With r2SCAN+rVV10, we obtain for the reaction HfCp2Cl2 → C10H9Cl2Hf* + H* (by C-H scission; HfCp2Cl2 = dichlorobis(cyclopentadienyl)hafnium) at a full inhibitor layer of butanethiol (bound by BuSH → C4H9S* + ½ H2; 6.1 per nm²), less one molecule per cell, on bare W(110) (1.48 nm² cell) (remark: not checked against measurements; the inhibitors move aside, over an unknown barrier; the reference layer relaxed to a lower form) a transition-state energy (relative to the separated reactants) of 1.94 eV, an activation barrier (from the adsorbed state) of 2.57 eV, a shift of the transition-state energy by the inhibitor (inhibited less uninhibited surface, each at its best site) of 4.27 eV and a reaction energy (from the separated reactants to the adsorbed products) of 0.99 eV.
With r2SCAN+rVV10, we obtain for the reaction O-H* + HfCl4 → O-HfCl3* + HCl at a full inhibitor layer of pinacolborane (bound by HBpin + H* → BC6H12O2* + H2; 3.3 per nm²), less one molecule per cell, on amorphous HfO2 with 6.7 OH per nm² (1.19 nm² cell) (remark: not checked against measurements; one patch of a glass that a learned potential made; the top may be a constrained point on the way into the layer) a transition-state energy (relative to the separated reactants) of -0.58 eV and a shift of the transition-state energy by the inhibitor (inhibited less uninhibited surface, each at its best site) of 1.06 eV.
Calculations on the reaction AlHMe2 → AlMe2* + H* (AlHMe2 = hydridodimethylaluminium) at a full inhibitor layer of butanethiol (bound by BuSH → C4H9S* + ½ H2; 6.1 per nm²), less one molecule per cell, on bare Cu(111) surface (1.48 nm² cell) with optB88-vdW//r2SCAN+rVV10 (remark: not checked against measurements) yield a transition-state energy (relative to the separated reactants) of -1.14 eV, an activation barrier (from the adsorbed state) of 0.27 eV and a reaction energy (from the separated reactants to the adsorbed products) of -1.41 eV.